DFT results

La2RhBi4 in P-4m2, (1 0 1) face, top layer Bi, then RhBi and, on the other side, top layer Bi, then Bi and La by r2SCAN+rVV10 -> average surface energy 0.86 J/m^2, mean direction-averaged surface stress (tensile positive) 1.1 N/m
RbBaTaS4 in Pnma, (0 0 1) face, top layer Ba, then 2 S by r2SCAN+rVV10 -> out-of-plane displacement of outer barium atoms (positive away from the slab centre) -0.28 Å
ZnO (zinc oxide), S_O by hybrid DFT (HSE06) (remark: the host may rearrange around S_O(+2); shallow levels aren't counted) -> highest charge state in which the defect is stable 2 e
GaAlO3 in R32, H_i by hybrid DFT (HSE06) -> transition level (-1/+1) above Ev 5.17 eV, transition level (-1/+1) below Ec 0.86 eV
SrZr(PO4)2 in P-1, Nb_Zr by hybrid DFT (HSE06) -> donor level (0/+1) above Ev 3.17 eV, donor level (0/+1) below Ec 2.92 eV, acceptor level (-1/0) above Ev 4.61 eV, acceptor level (-1/0) below Ec 1.49 eV
Mg5AgIn4 in P4/mmm, (001) surface, ending in Mg over In, Mg, In, Mg and Ag and, on the other side, ending in In over Mg, In, Mg and Ag by DFT (r2SCAN) -> average surface energy 0.77 J/m^2, mean direction-averaged surface stress (tensile positive) 0.8 N/m
SrSnV2O8 in C2/c, Vac_V by r2SCAN with HSE06 band edges -> triple donor level (+2/+3) above Ev 0.13 eV, triple donor level (+2/+3) below Ec 4.72 eV, double donor level (+1/+2) above Ev 1.55 eV, double donor level (+1/+2) below Ec 3.30 eV, donor level (0/+1) above Ev 2.66 eV, donor level (0/+1) below Ec 2.20 eV
Y5Ta2O12 in C2/m, (1 1 -2) face, top layer O, then TaO4, O and 2 Y by DFT (r2SCAN) -> direction-averaged surface stress (tensile positive) 1.6 N/m
AuAlTe2 in Ibam, (0 1 0) face, top layer Te, then AuAl, from the bulk band edges by hybrid DFT (HSE06) -> CBM depth below vacuum 3.94 eV
CaF2 (calcium fluoride) in Fm-3m, diffusion of the Cu_Ca-V_Ca complex, fluorite-type, 2- charge state, unpaired electrons: 1 by hybrid DFT (HSE06) -> migration barrier for 3D percolation 1.75 eV, energy of the highest saddle point for an impurity jump 1.34 eV
monoclinic HfO2 in P21/c, Sc on Hf's site next to a vacancy of O by DFT (r2SCAN) (remark: at or just beyond a band edge in HSE06) -> triple acceptor level (-3/-2) above Ev 4.95 eV
NiCo5S8 in F-43m, (1 1 1) face, top layer half a layer of Co, then Ni by DFT (r2SCAN) -> work function φ 4.69 eV